DFT results

* Cu2CdSnSeSTe2 (Cm): PET-MAD-S 1.6 (machine-learned potential) lowest Γ-point phonon frequency excluding acoustic modes (imaginary reported as negative) 45.87 cm^-1
* calcite LuBO3 (R-3c): HSE06+BSE (remark: doubtful) exciton binding energy (lowest direct state) 1.233 eV, lowest bright exciton energy 6.148 eV, 589 nm refractive index with excitonic contributions included 1.882
* CuPdHf4 (P4/mmm): DFT-PBEsol elastic constant C33 160.1 GPa, elastic constant C44 80.27 GPa, direction-averaged Drude plasma frequency 3.632 eV, basal-plane Drude plasma energy ħω_p 4.017 eV, ħω_p,c 2.704 eV, orientationally averaged ρλ figure of merit 18.27 10⁻¹⁶ Ω m²
* hcp Ni (P63/mmc): DFT-r2SCAN lowest Γ-point phonon frequency excluding acoustic modes (imaginary reported as negative) 110.8 cm^-1
* TiMg2GeO6 (C2/m): DFT-PBEsol volume 9.4 Å3/atom
* BiInO4 (Cmcm): r2SCAN+rVV10 volume 14.9 Å3/atom
* In4NPAs2 (P-42m): GFN1-xTB (tight binding) volume 24.4 Å3/atom
* In3AlSb2As2 (C2), at 2 GPa: SevenNet-l3i5 (machine-learned potential) lowest Γ-point phonon frequency excluding acoustic modes (imaginary reported as negative) 43.83 cm^-1
* AlCo4Si3 (Im-3m): LDA (VWN) (remark: doubtful: it includes the strain energy of another functional's geometry) ΔH_mix relative to CoSi (Pm-3m) and CoAl (Pm-3m) -39.35 meV per atom
* Ta2NbC3 (C2/m): r2SCAN+SOC calculated electronic band gap 0.00 eV
* InGaPAs (P3m1): DFT-PBEsol elastic constant C33 143.5 GPa, elastic constant C44 29.26 GPa, ν_VRH 0.273, HV (empirical estimate) 5.421 GPa, longitudinal acoustic velocity (polycrystalline average) 4.785 km s⁻¹, speed of sound (shear waves, polycrystal) 2.675 km s⁻¹
* In3Sc4N7 (R3m), uniaxial strain ε = -3% along [0001]: DFT-r2SCAN (remark: without LO-TO splitting) ω_max(Γ) 652 cm^-1
* Hg7MgSSe7 (P3m1): PET-MAD-S 1.6 (machine-learned potential) bulk modulus 47 GPa
* TiPbSc2O6 (R3), (0001)-plane biaxial strain: +1.2%: DFT-r2SCAN static εr 32.6
* ordered Si0.1Ge0.9 (I-4m2), uniaxial strain ε = -0.8% along [110]: Tersoff (force field) lowest Γ-point phonon frequency excluding acoustic modes (imaginary reported as negative) 81.38 cm^-1
* ordered AlP0.25As0.75 (Pmm2): PET-OMat-S (machine-learned potential) E_f -0.51 eV/atom